Simulation summary

MgLuZn (P-62m) by BEEF-vdW → formation energy from the elements -0.23 eV/atom